First-principles data

When the (112̄0) InAl₂NAs₂ surface in No. 156 (5.8 Å film) is calculated with HSE06, the ionization energy is 5.62 eV.
When the (110) Ba₂SeTe surface in No. 123 (16.9 Å film) is calculated with TASK, the ionization energy is 4.41 eV.
When a sheet of Sb2STe2 in P2/m (1 layer) is calculated with rev-vdW-DF2, the ionization energy is 5.38 eV.
We ran HSEsol on the (110) CaSiN₂ surface in No. 122 (3.7 Å film) and found that its ionization energy is 4.87 eV.
When the (010) surface of Sr2CaP4 in Fdd2 (4.3 Å film) is calculated with TASK, the ionization energy is 2.90 eV.
When the (112̄0) YLuO₃ surface in No. 161 (8.5 Å film) is calculated with r2SCAN, the ionization energy is 5.78 eV.
When the (100) MgAg₂TiSe₄ surface in No. 82 (14.8 Å film) is calculated with optB86b-vdW, the ionization energy is 6.09 eV.
We ran LDA on the (100) BaSrZnP₂ surface in No. 36 (8.5 Å film) and found that its ionization energy is 3.01 eV.
When a (010) film of Mg5CdS6 (about 11 Å thick ({110} on the underlying cubic axes), with Se for the outermost S) is calculated with HSE12s, the ionization energy is 5.25 eV.
We ran r2SCAN+D3(BJ) on an ultrathin sheet of AuGaBrI₃ in No. 1 (1 layer) (remark: doubtful) and found that its ionization energy is 6.40 eV.
When the (112̄0) NaLiBe₂P₂ surface in No. 164 (9.1 Å film) is calculated with LDA, the ionization energy is 4.76 eV.
When the (112̄0) MgCuP surface in No. 186 (5.9 Å film) is calculated with HSE06 (remark: doubtful: the cells may differ in a second way, such as a distortion that only some of them made, so their differences needn't come from the stated change), the ionization energy is 5.16 eV.
We ran HSE06 on the (0001) In₂Se surface in No. 194 (5.6 Å film) (remark: doubtful: this k-mesh is coarse for a metal) and found that its ionization energy is 4.89 eV.
We ran LDA on the (100) Pb₃O₄ surface in No. 55 (17.0 Å film) and found that its ionization energy is 6.52 eV.
We ran BLYP on the (112̄0) Ge₅SSe₃Te surface in No. 160 (5.9 Å film) and found that its ionization energy is 4.84 eV.
When the (001) YCuS₂ surface in No. 19 (18.5 Å film) is calculated with r2SCAN+D3(BJ)-ATM, the ionization energy is 5.63 eV.
We ran PBEsol on the (112̄0) CaHgBr₂ surface in No. 166 (18.7 Å film) (remark: doubtful: the cells may differ in a second way, such as a distortion that only some of them made, so their differences needn't come from the stated change) and found that its ionization energy is 4.35 eV.
We ran PBEsol on the (001) NaInSi₂O₆ pyroxene surface (5.1 Å film) and found that its ionization energy is 6.02 eV.
When a slab cut parallel to the (110) plane of FrTlCl₃ (about 8 Å thick, with Br for the outermost Cl) is calculated with PBEsol, the ionization energy is 6.35 eV.
We ran HSE06+D3(BJ) on an ultrathin sheet of In₈Te₂Se₃S₃ in No. 8 (1 layer) (remark: doubtful) and found that its ionization energy is 5.95 eV.
We ran TASK on the (110) SrCaSn surface in No. 216 (13.6 Å film) and found that its ionization energy is 3.05 eV.
We ran SOGGA on the (101̄0) Cs₂ThI₆ surface in No. 164 (21.7 Å film) and found that its ionization energy is 5.57 eV.
When the (010) Ga₂AlAs₃ surface in No. 9 (10.4 Å film) is calculated with PBEsol, the ionization energy is 5.07 eV.
We ran PBEsol on the (10-11) surface of hexagonal diamond Si in P63/mmc (10.3 Å film, hydrogen-capped) and found that its ionization energy is 4.58 eV.